According to HSE06, Gd₅Y₁₁O₂₄ (001) [P1, no. 1] (top layer GdO₃, then Gd₂YO₃, from the bulk band edges) has an electron affinity of 0.1 eV. At the r2SCAN+rVV10 level, lead polonide (111) [Fm3̄m, no. 225] (top layer half a plane of Po, then Pb, from the bulk band edges) shows an electron affinity of 4.4 eV. According to r2SCAN+rVV10, MgIn₂Se₂S₂ (0001) [R3̄m, no. 166] (top layer Se, then In, from the bulk band edges) has an electron affinity of 4.4 eV. At the HSE06 level, C₂H₂₀CuLi₂N₆O₂₂P₆ (101̄) [P1̄, no. 2] (top layer O (out of HNO₂), then O (out of HP₂O₃), H (out of HO), H, O (out of HO), H, HP₂O₂ (out of HP₂O₃), HNO (out of HNO₂) and O, from the bulk band edges) shows an electron affinity of 3.4 eV. According to r2SCAN, the (001) surface of CdGeAsP [Cc] (ending in half a plane of AsP over CdGe, from the bulk band edges) has an electron affinity of 4.6 eV. At the HSE06 level, Sr₃CaGe₂ (010) [Ibam, no. 72] (top layer Sr, then Ge, from the bulk band edges) shows an electron affinity of 1.7 eV. At the r2SCAN+U level, the (001) surface of CaFe3O5 [Cmcm] (ending in half a plane of Fe over O, from the bulk band edges) shows an electron affinity of 3.2 eV. According to r2SCAN, Ba₂SrBN₃ (110) [P4/mmm, no. 123] (top layer Ba₂SrBN₃, then Ba₂SrBN₃, from the bulk band edges) has an electron affinity of 1.1 eV.